DFT results

| compound | symmetry | case | method | result |
|---|---|---|---|---|
| BaRh2GaAs | No. 107 | As-site Pb, 1/5 substitution | r2SCAN meta-GGA | unit-cell edge length a 4.258 Å; lattice parameter c 11.98 Å; average distance from the impurity site to the 4 nearest atoms 2.667 Å; volume change per atom 1.656 % |
| SnGe3SeTe3 | No. 6 | - | r2SCAN meta-GGA | unit-cell edge length a 7.272 Å; lattice constant b 4.190 Å; lattice parameter c 7.871 Å |